Calculated properties

1. Cu2SiSe3 (space group Cc, no. 9), (001) surface plane, terminated by a half-occupied layer of Se, with 2 Cu beneath, from the bulk band edges: r2SCAN electron affinity 5.13 eV
2. bixbyite Y2O3 (space group Ia-3, no. 206), Cl interstitial migration, singly positive: HSE06 migration barrier (in all three dimensions) 1.68 eV
3. Ba3Cu2Ag4 (space group C2/m, no. 12), (010) surface plane, Ba3Cu2Ag4-terminated, with Ba3Cu2Ag4 beneath: r2SCAN work function 2.82 eV
4. MgHg2S3 (space group Cmc21, no. 36), Hg monovacancy: r²SCAN+rVV10 with HSE06 band edges (remark: further charges may be stable) transition level above valence band (+4/+3) 0.13 eV, transition level below conduction band (+4/+3) 1.62 eV, transition level above valence band (+3/+2) 0.18 eV, transition level below conduction band (+3/+2) 1.57 eV, transition level above valence band (+2/0) 0.77 eV, transition level below conduction band (+2/0) 0.98 eV
5. Bi3IrO7 (space group Cmcm, no. 63), (110) surface plane, terminated by a half-occupied layer of Bi, with Bi beneath: r2SCAN work function 4.10 eV
6. Cu2InAlTe4 (space group I-42m, no. 121), Si-for-Al substitution: r²SCAN+rVV10 with HSE06 band edges transition level above valence band (+1/0) 1.14 eV, transition level below conduction band (+1/0) 0.05 eV, transition level above valence band (0/-1) 1.17 eV, transition level below conduction band (0/-1) 0.02 eV
7. GaAs, defect pair of a H interstitial and a Si-for-As substitution: HSE06 binding energy (positive if they attract) (Fermi level at the valence band's top) 0.91 eV, binding energy (positive if they attract) (Fermi level at mid-gap) 0.91 eV, binding energy (positive if they attract) (Fermi level at the conduction band's bottom) 0.03 eV, binding energy (positive if they attract) (between neutral defects) 2.26 eV
8. Ba2MgBiSb (space group Cmc21, no. 36), Sb monovacancy, optimal growth conditions for forming the defect: r²SCAN+rVV10 with HSE06 band edges (remark: further charges may be stable) formation energy with Fermi level at valence band top (charge +2) 0.11 eV, formation energy with Fermi level at valence band top (charge +1) 0.66 eV, formation energy with Fermi level at valence band top (charge 0) 1.84 eV
9. Sn2TeSe (space group R3m, no. 160), (0001) surface plane, Sn-terminated, with Te beneath: r²SCAN+rVV10 work function 3.41 eV
10. MgHg2Te3 (space group Cc, no. 9), (010) surface plane, MgHgTe2-terminated, with Hg2Te2 beneath, from the bulk band edges: r²SCAN+rVV10 ionization potential 5.32 eV
11. LuNi4B (space group P6/mmm, no. 191), dilute Ca dopant: r2SCAN (remark: it replaces Lu) heat of solution at saturation -0.01 eV, change of volume 1.5 Å³ per solute atom
12. C7H7MnN7O (space group Cc, no. 9), (010) surface plane, N-terminated, with H, N (out of CN), H (out of CH2), HN (out of CHN), C (out of CHN), CH (out of CH2), C (out of CN), 2 H, C and N beneath: r²SCAN+rVV10 computed gap at face 0.75 eV
13. Ba7SrPd3 (space group Cm, no. 8), (11-1) surface plane, terminated by 2 Ba, with Pd, 2 Ba and 2 Ba beneath and, on the other side, Sr-terminated, with Ba beneath: r²SCAN+rVV10 mean surface energy 0.46 J/m², mean tensile surface stress averaged over directions 0.1 N/m
14. β-SeO2, (110) surface plane, O-terminated, with SeO beneath, from the bulk band edges: r²SCAN+rVV10 ionization potential 7.82 eV
15. SrAl2SiO3N2 (space group P212121), (001) surface, ending in O over SrAlO, from the bulk band edges: HSE06 electron affinity 0.57 eV
16. Na2PbI4 (space group Cmmm, no. 65), Pb monovacancy, optimal growth conditions for forming the defect: r²SCAN+rVV10 with HSE06 band edges formation energy with Fermi level at valence band top (charge +2) 3.26 eV, formation energy with Fermi level at valence band top (charge +1) 3.26 eV, formation energy with Fermi level at valence band top (charge -1) 3.87 eV, formation energy with Fermi level at valence band top (charge -2) 5.21 eV